Q: What does r2SCAN give for La7Ru2Ge2 (Imm2, no. 44)?
A: The distance between the nearest lanthanum and ruthenium atoms is 2.65 Å and the distance between the nearest lanthanum and germanium atoms is 3.07 Å.

Q: What does r²SCAN+U+rVV10 give for NaAgMnI4 (I-4, no. 82)?
A: The distance between the nearest manganese and iodine atoms is 2.72 Å, the distance between the nearest silver and iodine atoms is 2.85 Å and the distance between the nearest sodium and iodine atoms is 3.04 Å.

Q: What does r2SCAN give for Sc8RuCu2 (C2/m, no. 12)?
A: The distance between the nearest scandium and copper atoms is 2.57 Å and the distance between the nearest scandium and ruthenium atoms is 2.68 Å.

Q: What does r2SCAN give for Pt4BiP (C2/m, no. 12)?
A: The distance between the nearest platinum and phosphorus atoms is 2.24 Å and the distance between the nearest platinum and bismuth atoms is 2.95 Å.

Task: estimate the r²SCAN+rVV10 result for LiB2N2H11 (P2_1/c, no. 14).
Answer: distance between the nearest nitrogen and hydrogen atoms 1.02 Å, distance between the nearest boron and hydrogen atoms 1.21 Å and distance between the nearest lithium and hydrogen atoms 1.95 Å

Q: What does r²SCAN+rVV10 give for C9H14N2O7 (P2_1, no. 4)?
A: The distance between the nearest hydrogen and oxygen atoms is 0.97 Å, the distance between the nearest hydrogen and nitrogen atoms is 1.05 Å, the distance between the nearest carbon and hydrogen atoms is 1.08 Å, the distance between the nearest carbon and oxygen atoms is 1.25 Å, the distance between the nearest carbon and nitrogen atoms is 1.31 Å and the shortest C–C distance is 1.36 Å.

Task: estimate the r2SCAN result for Zr3Rh2AuAl3 (P-62m, no. 189).
Answer: distance between the nearest gold and aluminum atoms 2.62 Å, distance between the nearest rhodium and aluminum atoms 2.69 Å and distance between the nearest zirconium and rhodium atoms 2.81 Å

Task: estimate the r²SCAN+rVV10 result for Sr8Ag2N (C2/m, no. 12).
Answer: distance between the nearest strontium and nitrogen atoms 2.56 Å, shortest Ag–Ag distance 2.86 Å and distance between the nearest strontium and silver atoms 3.15 Å

Task: estimate the r2SCAN result for BaRh3Sn2 (P6/mmm, no. 191).
Answer: distance between the nearest rhodium and tin atoms 2.65 Å and distance between the nearest barium and tin atoms 3.49 Å

Task: estimate the r2SCAN result for PtAuGe3 (C2/m, no. 12).
Answer: distance between the nearest platinum and germanium atoms 2.46 Å and distance between the nearest gold and germanium atoms 2.56 Å

Task: estimate the r²SCAN+rVV10 result for RbLiBaCl4 (P2_1/m, no. 11).
Answer: distance between the nearest lithium and chlorine atoms 2.30 Å, distance between the nearest barium and chlorine atoms 3.10 Å and distance between the nearest rubidium and chlorine atoms 3.21 Å

Task: estimate the r2SCAN result for K3Cr11S18 (C2/m, no. 12).
Answer: distance between the nearest chromium and sulfur atoms 2.34 Å and distance between the nearest potassium and sulfur atoms 3.16 Å

Task: estimate the r2SCAN result for PbUHfO6 (P-31c, no. 163).
Answer: distance between the nearest hafnium and oxygen atoms 2.09 Å, distance between the nearest uranium and oxygen atoms 2.09 Å and distance between the nearest lead and oxygen atoms 2.59 Å

Task: estimate the r2SCAN result for ZnAl5 (Amm2).
Answer: shortest Al–Al distance 2.78 Å and distance between the nearest zinc and aluminum atoms 2.78 Å

Task: estimate the r²SCAN+rVV10 result for RbHgICl2 (Pmmn, no. 59).
Answer: distance between the nearest mercury and chlorine atoms 2.52 Å, distance between the nearest mercury and iodine atoms 2.65 Å and distance between the nearest rubidium and chlorine atoms 3.45 Å

Task: estimate the r2SCAN result for Pu2O(PO4)2 (Cmce, no. 64).
Answer: distance between the nearest phosphorus and oxygen atoms 1.52 Å and distance between the nearest plutonium and oxygen atoms 2.06 Å